Calculated properties

trigonal Ti<sub>2</sub>SnPtS<sub>8</sub> (P3m1, #156), under biaxial strain of -0.8% in the (0001) plane by GFN1-xTB (tight binding) (remark: doubtful: it relaxed to a cell whose proportions differ from the given one's by over 8%) -> energy relative to the unstrained cell 0.805 meV/atom, mean in-plane stress, positive in tension -0.962 GPa